1. substitutional W on the Ru site of the Σ9(221)[1$\bar{1}$0] symmetric tilt grain boundary in CsCl-type RuAl, 3.75 solute atoms per nm²: r²SCAN + Landauer transport (remark: this method missed its lab check on pure metals' clean boundaries; may not be converged) change in specific resistance relative to the clean grain boundary 0.856 fΩ m², ASR (area-specific resistance) 1.71 fΩ m², ⟨R⟩, average electron reflection probability 70.2 %, Landauer conductance per unit cross-sectional area 0.4114 ×10¹⁵ S/m²
2. Ta replacing Ti at the (113) twin boundary of C54-type TiSi$_{2}$, 2.79 solute atoms per nm², with a the shortest axis and c the longest: LAK + Landauer transport (remark: the same calculation in r2SCAN missed its lab check on pure metals' clean boundaries; the solute hardly binds there; the solute's site lies off the boundary plane; may not be converged) change in specific resistance relative to the clean grain boundary 0.23 fΩ m², ASR (area-specific resistance) 1.89 fΩ m², ⟨R⟩, average electron reflection probability 53.3 %, Landauer conductance per unit cross-sectional area 0.2822 ×10¹⁵ S/m²
3. O solute at the Σ9 (114)[1$\bar{1}$0] STGB in bcc W, interstitial, 2.35 solute atoms per nm²: r²SCAN + Landauer transport (remark: this method missed its lab check on pure metals' clean boundaries; the functionals differ widely on the added resistance; may not be converged) change in specific resistance relative to the clean grain boundary 0.14 fΩ m², ASR (area-specific resistance) 1.46 fΩ m², ⟨R⟩, average electron reflection probability 56.0 %, Landauer conductance per unit cross-sectional area 0.3829 ×10¹⁵ S/m²
4. interstitial O atom at the boundary between fcc Ir grains meeting on (1 $\bar{4}$ 1)/($\bar{1}$1 $\bar{4}$ 5), asymmetric Σ27, 35.4°, site ranked 64 of 123 from the most stable by a learned potential, 1.06 solute atoms per nm²: PBEsol + Landauer transport (remark: the same calculation in r2SCAN missed its lab check on pure metals' clean boundaries) change in specific resistance relative to the clean grain boundary 0.124 fΩ m², ASR (area-specific resistance) 0.734 fΩ m², ⟨R⟩ for electrons impinging from the (1 $\bar{4}$ 1) grain 60.4 %, ⟨R⟩ for electrons impinging from the ($\bar{1}$1 $\bar{4}$ 5) grain 59.8 %, Landauer conductance per unit cross-sectional area 0.8183 ×10¹⁵ S/m²
5. Ni at the (20-21)[1-210] symmetric tilt grain boundary in hcp Ru, substituting for Ru, 4.18 solute atoms per nm²: PBEsol + Landauer transport (remark: the same calculation in r2SCAN missed its lab check on pure metals' clean boundaries; may not be converged) change in specific resistance relative to the clean grain boundary 0.235 fΩ m², ASR (area-specific resistance) 0.707 fΩ m², ⟨R⟩, average electron reflection probability 51.4 %, Landauer conductance per unit cross-sectional area 0.7271 ×10¹⁵ S/m²
6. nickel at a coherent Σ3 (111)[1$\bar{1}$0] twin boundary in face-centered cubic copper, substituting for Cu, 1.51 solute atoms per nm²: r²SCAN + Landauer transport (remark: this method missed its lab check on pure metals' clean boundaries; the solute hardly binds there; the solute's site lies off the boundary plane; may not be converged) change in specific resistance relative to the clean grain boundary 0.0388 fΩ m², ASR (area-specific resistance) 0.0639 fΩ m², ⟨R⟩, average electron reflection probability 6.66 %, Landauer conductance per unit cross-sectional area 1.042 ×10¹⁵ S/m²
7. Ti-decorated Σ3(112)/[1$\bar{1}$0] STGB in fcc-Rh, substituting for Rh, 5.65 solute atoms per nm²: PBEsol + Landauer transport (remark: the same calculation in r2SCAN missed its lab check on pure metals' clean boundaries; may not be converged) change in specific resistance relative to the clean grain boundary 0.192 fΩ m², ASR (area-specific resistance) 0.577 fΩ m², ⟨R⟩, average electron reflection probability 57.0 %, Landauer conductance per unit cross-sectional area 0.9875 ×10¹⁵ S/m²
8. Mg solute at the Σ9 (221)[1$\bar{1}$0] STGB in bcc Mo, substituting for Mo, 1.12 solute atoms per nm²: r²SCAN + Landauer transport (remark: this method missed its lab check on pure metals' clean boundaries; may not be converged) change in specific resistance relative to the clean grain boundary 0.006 fΩ m², ASR (area-specific resistance) 0.899 fΩ m², ⟨R⟩, average electron reflection probability 51.8 %, Landauer conductance per unit cross-sectional area 0.5763 ×10¹⁵ S/m²
9. Ta substituting for Al at the (211) twin boundary in θ-CuAl2, 1.36 solute atoms per nm²: r²SCAN + Landauer transport (remark: this method missed its lab check on pure metals' clean boundaries; may include another fault beside the boundary; may not be converged) change in specific resistance relative to the clean grain boundary 0.128 fΩ m², ASR (area-specific resistance) 1.04 fΩ m², ⟨R⟩, average electron reflection probability 49.8 %, Landauer conductance per unit cross-sectional area 0.4781 ×10¹⁵ S/m²
10. O incorporated interstitially at a (011) twin boundary (TB) in MnP-type NiSi, 1.51 solute atoms per nm²: PBEsol + Landauer transport (remark: the same calculation in r2SCAN missed its lab check on pure metals' clean boundaries; may not be converged) change in specific resistance relative to the clean grain boundary 0.55 fΩ m², ASR (area-specific resistance) 2.33 fΩ m², ⟨R⟩, average electron reflection probability 57.1 %, Landauer conductance per unit cross-sectional area 0.2446 ×10¹⁵ S/m²
11. Co substituting for Al at the Σ5 (210)[001] symmetric tilt grain boundary in CsCl-type NiAl, 2.73 solute atoms per nm²: PBEsol + Landauer transport (remark: the same calculation in r2SCAN missed its lab check on pure metals' clean boundaries; what a magnetic solute adds depends strongly on the functional; the functionals differ on the solute's moment; may not be converged) change in specific resistance relative to the clean grain boundary 0.255 fΩ m², ASR (area-specific resistance) 1.04 fΩ m², ⟨R⟩, average electron reflection probability 51.5 %, Landauer conductance per unit cross-sectional area 0.4961 ×10¹⁵ S/m²